DFT results

Q: What does r²SCAN give for KCoMnTe<sub>2</sub> (Cc, #9) (remark: the magnetic order is undecided)?
A: The magnetic moment per atom is 0.00 μB/atom.

Task: estimate the r2SCAN+rVV10 result for Y2NiSiCl2 (P3m1) (remark: the magnetic order is undecided).
Answer: magnetic moment per atom 0.09 μB/atom